First-principles data

| Crystal | Space group | System | Method | Remark | Result |
|---|---|---|---|---|---|
| the reaction AlH3(N(CH3)3)* → AlH2(N(CH3)3)* + H* on Al-terminated θ-CuAl2(001) | - | - | r2SCAN+rVV10//rev-vdW-DF2 | the same calculation in rev-vdW-DF2 missed its lab check | activation barrier from the adsorbed reactant 0.64 eV; energy of the transition state relative to the gas-phase reactant -1.36 eV |
| fcc copper | - | nickel substitutional | PBEsol | this method missed its lab check | relaxation volume -1.2 Å³; slope of the formation energy with tensile biaxial strain in the (111) plane 17 meV/%; slope of the formation energy with tensile strain under uniaxial stress along [100] 2 meV/% |
| α-quartz silicon(IV) oxide | #154 | hydrogen–boron defect pair (H_i–B_Si), charge 0, C1 symmetry, local vibrational mode: the highest of 7, mainly a stretch of O-H | RPBE at r2SCAN's lattice | - | harmonic wavenumber 3653 cm-1 |
| the gas-phase dissociative electron attachment e⁻ + CNMe → CN + CH3⁻ | - | parent molecule: methyl isocyanide | CCSD(T)//ωB97X-D3(BJ) | not checked against measurements | thermochemical threshold energy at 0 K 4.11 eV |
| Ge(001)-(2×1) with no spectator adsorbates around the reaction site | - | reaction H* + H* → H2(g) (recombinative desorption) at the two atoms of one dimer (Ge-H and Sn-H), 2.56 nm² cell | transition-state theory on rev-vdW-DF2//r2SCAN+rVV10 | r2SCAN+rVV10 missed its lab check on barriers; the surface rearranged as it relaxed | log10 of the rate constant of crossing the barrier in s⁻¹ (300 °C) 2.7; log10 of the rate constant of crossing the barrier in s⁻¹ (400 °C) 4.3; log10 of the rate constant of crossing the barrier in s⁻¹ (500 °C) 5.5 |
| polar orthorhombic (Pca21) ZrO2 with La on 6.25% of the cation sites and compensating vacancies on 1.56% of the O sites | - | stress-free, one quasi-random Zr30La2O63 cell, uniform polarization reversal through the tetragonal structure | LDA | the same calculation in r2SCAN+rVV10 missed its lab check; real films switch at far lower fields | intrinsic coercive field from the path's steepest slope (forward) 8.9 MV/cm; intrinsic coercive field from the path's steepest slope (backward) 6.3 MV/cm |
| a free-standing (100) film of 2 cation layers cut from polar orthorhombic (Pca21) ZrO2 | - | polar axis c, in-plane lattice relaxed, with areas as cut, bare | one-shot HSE06 on r2SCAN+rVV10 orbitals and geometries | not checked against measurements | energy of the crystal that it was cut from relative to the bulk monoclinic (P21/c) phase 62.4 meV per cation |
| gas-phase reaction [TiF4]2 → 2 TiF4 | - | - | a collision-limit estimate on ωB97M-V//PBE0-D3(BJ) | not checked against measurements; at the collision or kT/h limit | log10 of an upper bound on the high-pressure rate constant in s⁻¹ (200 °C) 13.0; log10 of an upper bound on the high-pressure rate constant in s⁻¹ (300 °C) 13.1 |
| the reaction HN(CH3)2* → N(CH3)2* + H* on Si-terminated tetragonal MoSi2(112) precovered with 14.5 Si per nm² | - | 1.24 nm² cell | harmonic transition-state theory on rev-vdW-DF2 | this method missed its lab check on clean surfaces' barriers; the layer is metastable | log10 of the backward rate constant in s⁻¹ (300 °C, per site at unit coverages) 1.0; log10 of the reaction probability per collision from the gas (300 °C) 0.0 |
| clean surface of InGaZnO4 in the amorphous phase | - | C atom (bonded to F and 2 C, and to Ga of the surface) of intact adsorbed hexafluorobutadiene, coverage 0.86 per nm² | r2SCAN ΔSCF on r2SCAN+rVV10 geometries | its lab check passed, but had no case like this; one small patch, and a learned potential made the glass; a bond of the surface opens | core-level C 1s binding energy (from the vacuum level of the adsorbate-free surface, calibrated to one measured line) 292.09 eV |
| Ge(100)-(2×1), with one H on each dimer atom | - | etch step (*Ge)2(*GeH)GeH + H2(g) → (*Ge)(*GeH)GeH2 + *GeH (H2 breaking the Ge-Ge back bond), 1.28 nm² cell | transition-state theory on HSE06-D3(BJ)//r2SCAN+rVV10 with a ωB97M-V cluster correction | r2SCAN+rVV10 missed its lab check on barriers | log10 of the rate of crossing the barrier in s⁻¹ (from the gas at 1 Torr, per free site, 25 °C) -42.7; log10 of the rate of crossing the barrier in s⁻¹ (from the gas at 1 Torr, per free site, 250 °C) -22.0; log10 of the rate of crossing the barrier in s⁻¹ (from the gas at 1 Torr, per free site, 600 °C) -11.0 |
| the gas-phase dissociative electron attachment e⁻ + InH2Cl → InH2⁻ + Cl | - | - | ωB97M-V//ωB97X-D3(BJ) | not checked against measurements | thermochemical threshold energy at 0 K 2.86 eV |